Calculated properties

| crystal | case | method | remark | result |
|---|---|---|---|---|
| bare CoSi2(111), ending in a Si-Co-Si trilayer | N atom (bonded to 2 C and Zr, and to Si of the surface; one of 3 alike) of intact adsorbed Zr(NEtMe)4, coverage 0.91 per nm² | r2SCAN ΔSCF on r2SCAN+rVV10 geometries | its lab check passed, but had no case like this | nitrogen 1s electron binding energy below the Fermi level after calibration against a single experimental peak 398.78 eV |
| clean (10-10)-oriented AlN surface | N atom (in C4H13N2Si; bonded to 2 C and Si, and to Al of the surface) of reacted SiH(NMe2)3 (split into C4H13N2Si (on Al and N) and C2H6N (on Al)), areal coverage of 1.08 per square nanometer | HSE06 ΔSCF on r2SCAN+rVV10 geometries | its lab check passed, but had no case like this; other products may be lower | N 1s binding energy (referenced to the vacuum level of the adsorbate-free surface, calibrated to one measured line) 404.38 eV; N 1s BE shift from the substrate signal 3.26 eV |
| bare (110)-oriented tungsten surface | N atom (in NH; bonded to H, and to 3 W of the surface) of reacted NH2 (split into NH (on W) and H (on W)), areal coverage of 0.88 per square nanometer | PBEsol ΔSCF on r2SCAN+rVV10 geometries | its lab check passed, but had no case like this; other products may be lower | nitrogen 1s electron binding energy below the Fermi level after calibration against a single experimental peak 397.67 eV |
| bare (111)-oriented aluminum surface | N atom (bonded to 3 H, and to Al of the surface) of intact adsorbed NH3, areal coverage of 0.91 per square nanometer | PBEsol ΔSCF on r2SCAN+rVV10 geometries | its lab check passed, but had no case like this | nitrogen 1s electron binding energy below the Fermi level after calibration against a single experimental peak 400.70 eV |